* Ca<sub>4</sub>Rh<sub>2</sub>Zn<sub>3</sub> (C2/m): PBEsol+DMFT largest paramagnetic-state d-shell local moment at long times 0.021 μ_B, max. d-shell μ<sub>inst</sub> 0.915 μ_B, ratio of the quasiparticle effective mass to the band mass 1.015
* (11-20) Co<sub>2</sub>AgCu surface (R-3m), slab thickness = 5.2 Å: r2SCAN average nearest-neighbor distance 2.428 Å, slab thickness d between the centres of the outermost atoms 4.411 Å, smallest interatomic separation 2.330 Å
* TiS (P63/mmc), Sc substituting for Ti, 1 in 18: HSE06 substitutional energy -0.54 eV
* Mg<sub>3</sub>PdAl<sub>3</sub>SnGe (P-6): HSE06 bulk elastic modulus 74 GPa
* Fe7InC2 (Fm-3m): SevenNet-l3i5 (machine-learned potential) Poisson's ratio from the Hill-averaged bulk and shear moduli 0.364, polycrystalline P-wave velocity 6.650 km/s, transverse acoustic velocity v<sub>T</sub> in polycrystalline form 3.077 km/s, elastic-constant Debye temperature T<sub>D</sub> 462.5 K
* Hf<sub>2</sub>Au<sub>3</sub>Cu, (110) surface slab, film thickness ~7 Å: WC density of states within about 0.2 eV of the Fermi energy 0.527 states/eV per atom
* (0001) Ta<sub>2</sub>NbCo<sub>9</sub> surface (R-3m), slab thickness = 6.2 Å: MACE-MPA-0 (machine-learned potential) surface energy σ 2.58 J m⁻²
* Y<sub>6</sub>LaSbO<sub>12</sub> (R-3): SevenNet-0 (machine-learned potential) V/N 15.9 Å³/atom
* Rb<sub>2</sub>AuCl (R-3m), point defect Se<sub>Cl</sub>, 1 out of 7: r2SCAN+D4 net spin magnetization integrated over the cell 1 μ_B, maximum atom-resolved spin moment 0.813 μ_B
* MgCo<sub>6</sub>GaC<sub>2</sub> (Fm-3m), neutral point defect Co<sub>Mg</sub>, supercell of 40 atoms: HSEsol density of states within about 0.4 eV of the Fermi energy 0.256 states/eV per atom, spin polarization near the Fermi level 0.62 %, maximum atom-resolved spin moment 2.487 μ_B
* (100) Ti<sub>2</sub>RuB<sub>2</sub> surface (P4/mbm), slab thickness = 8.7 Å: HSE06 density of states within about 0.2 eV of the Fermi energy 0.477 states/eV per atom
* Ca<sub>2</sub>Zn<sub>2</sub>In (P4/mbm), point defect Al<sub>In</sub>, 1 out of 6: r2SCAN cell parameter a 7.619 Å, lattice parameter c 4.154 Å, ⟨d⟩ from the doped site to its 4 NNs 2.997 Å, change in average atomic volume -0.782 %
* D022 TaAl<sub>3</sub>, point defect W<sub>Ta</sub>, 1 out of 9: r2SCAN+SOC substitutional energy 0.90 eV
* Cr<sub>3</sub>Ge (Pm-3n), point defect Sn<sub>Ge</sub>, 1 out of 8: HSE06 (remark: doubtful: it includes the strain energy of another functional's geometry) substitutional energy 1.94 eV
* Ti<sub>6</sub>IrGe<sub>2</sub> (P-62m), neutral point defect V<sub>Ti</sub> (14-fold site), pure-element reservoirs, 27-atom supercell: r2SCAN formation enthalpy 2.49 eV
* LaAuCuGa<sub>2</sub> (P4/nmm): r2SCAN calculated E<sub>gap</sub> 0.00 eV
* (010) Hf<sub>2</sub>CoSn surface (P2<sub>1</sub>/m), slab thickness = 3.6 Å: HSEsol+SOC (remark: doubtful: it includes the strain energy of another functional's geometry) surface energy σ 1.86 J m⁻²
* zincblende InAs, point defect Mn<sub>In</sub>, x_Mn = 12.5%: r2SCAN+rVV10 net spin magnetization integrated over the cell 4 μ_B, maximum atom-resolved spin moment 4.098 μ_B
* Sr<sub>2</sub>ScTaO<sub>6</sub> (C2/m), point defect Ba<sub>Sr</sub>, 1 out of 6: HSE06 calculated maximum gap around the Fermi energy 4.989 eV, calculated occupied-unoccupied gap 4.989 eV
* CuCoGaO<sub>4</sub> (Imma), point defect Ge<sub>Co</sub>, 1 out of 4: r2SCAN+rVV10 (remark: not the ground state) density of states within about 0.4 eV of the Fermi energy 0.232 states/eV per atom, spin polarization near the Fermi level -93.55 %, net spin magnetization integrated over the cell 15 μ_B, maximum atom-resolved spin moment 2.762 μ_B
* Sc<sub>3</sub>CoAg<sub>2</sub> (Cmmm): r2SCAN density of states within about 0.4 eV of the Fermi energy 0.719 states/eV per atom
* (010) Hf<sub>2</sub>PtGe<sub>2</sub> surface (C2/m), slab thickness = 4.0 Å: r2SCAN surface energy σ 1.67 J m⁻²
* MgCu2-type ScNi<sub>2</sub>: LDA density of states within about 0.4 eV of the Fermi energy 0.817 states/eV per atom
* Sr2Ir4InSb3 (P-4m2), neutral Sb vacancy (5-fold site), 40-atom cell: r2SCAN density of states within about 0.4 eV of the Fermi energy 0.514 states/eV per atom
* L12 CrPt<sub>3</sub> (Pm-3m), point defect Ni<sub>Pt</sub>, 1 out of 24: r2SCAN cell parameter a 3.883 Å, ⟨d⟩ from the doped site to its 12 NNs 2.705 Å, change in average atomic volume -0.825 %
* Mg<sub>2</sub>Sc<sub>2</sub>Pd<sub>3</sub>Pt<sub>9</sub> (I4/mmm): HSE06 calculated E<sub>gap</sub> 0.00 eV
* FePdTe4 (P2/m): HSE06 maximum atom-resolved spin moment 1.598 μ_B
* Nb<sub>5</sub>GaSb<sub>2</sub> (C2/c): HSE06 density of states within about 0.4 eV of the Fermi energy 0.397 states/eV per atom
* (0001) Fe<sub>3</sub>Ir surface (R-3m), slab thickness = 5.1 Å: PBEsol+DMFT largest paramagnetic-state d-shell local moment at long times 2.589 μ_B, max. d-shell μ<sub>inst</sub> 2.808 μ_B
* TiZnGa (P-6m2), neutral point defect Ga<sub>Zn</sub>, supercell of 36 atoms: SOGGA density of states within about 0.4 eV of the Fermi energy 0.487 states/eV per atom
* AuBi (Fm-3m): r2SCAN+SOC density of states within about 0.2 eV of the Fermi energy 0.504 states/eV per atom, mean magnitude of the group velocity on the Fermi surface 11.71 10⁵ m/s
* TiNbCo<sub>4</sub>Al<sub>2</sub> (P4/mmm): AM05 net magnetization 0.33 Bohr magnetons per atom